Crystal, Case, Theory, Remark, Result
low-cristobalite SiO2(101) carrying 4.9 single silanol (≡Si–OH) sites per nm², "etch step (*O)3SiF + MeOH(g) → (*O)2SiF(OCH3) + *OH (MeOH breaking the Si-O back bond), simulation cell of 1.63 nm²", HSE06-D3(BJ)//r²SCAN+rVV10 with a ωB97M-V cluster correction, r2SCAN+rVV10 missed its lab check on barriers; a higher saddle may lie on the way, intrinsic activation barrier (referenced to the adsorbed reactants) 1.66 eV; ΔE‡ measured from the separated reactants 0.94 eV; reverse activation energy 0.46 eV
H-covered Si(001)-2×1 with unrebonded SB steps, "reaction SiHCl3(g) + H* → SiHCl2* + HCl(g) (exchange with a surface group; the two bonds swap partners) at a surface Si atom at a step's edge, 4.73 nm² cell", ωB97M-V//r²SCAN+rVV10, not checked against measurements, "transition-state energy relative to the adsorbed state 2.65 eV; apparent barrier referenced to separated reactants 2.25 eV; ΔE‡_rev (adsorbed products) 1.66 eV; ΔE‡_overall, largest rise from any state to a subsequent one, desorption step included 2.65 eV"